Computed values

According to TASK, Mg₂CdZnTe₄ (Cm, #8) (+1.5% strain along the [010] axis, no transverse cell relaxation) has a theoretical band gap of 2.79 eV.
According to DFT (LDA), YZnAsS (R-3m, #166) (remark: doubtful: the gap is so narrow that the bands may be crossed or inverted) has a theoretical band gap of 0.06 eV.
According to AM05, TiWPtAl₃ (Amm2, #38) (-1% axial strain in the [010] direction) has a theoretical band gap of 0.00 eV.
According to HSE06+D3(BJ), HfSn₃Se₈ (P-3m1, #164) has a theoretical band gap of 0.86 eV.